Calculated properties

formula, space group, system, functional, remark, result
Rb2Pt3Se4, Fmmm, "Ba substituting for Rb, 1 in 8", DFT (r2SCAN), -, ΔE_sub -0.33 eV
w-indium mononitride, -, "Sb_N, 1 in 18", SCAN+rVV10, doubtful: it includes the strain energy of another functional's geometry, ΔE_sub 2.93 eV
NbCo₃, -, "film with its surfaces parallel to the (0001) planes, about 14 Å thick", DFT-LDA, -, work function 4.86 eV
Cu₃Nb₂O₈, P-1, "Ga_Nb, 1 in 4", vdW-DF2, "not the ground state; doubtful: the moment doesn't fit the electron count, so bands are partly filled on this k-mesh", total spin magnetic moment of the cell 2.938 μB; maximum local spin moment 0.540 μB
ordered Sr₀.₂₅Ca₀.₇₅Ag, Pmm2, -, DFT (r2SCAN), -, length of lattice vector a 4.186 angstrom; lattice constant b 4.660 angstrom; cell length c 11.48 angstrom
ZnAlPS, R3m, -, mTASK, -, me* 0.37 m0
YCo₂Si₂, I4/mmm, "neutral V_Y, 25-atom cell", DFT (PBEsol), -, density of states within about 0.4 eV of the Fermi energy 0.567 states/eV per atom
RuAl₁₂, Im-3, "neutral Cᵢ, 26-atom cell, Al-rich", r2SCAN+rVV10+SOC, doubtful: it includes the strain energy of another functional's geometry, formation energy 1.71 eV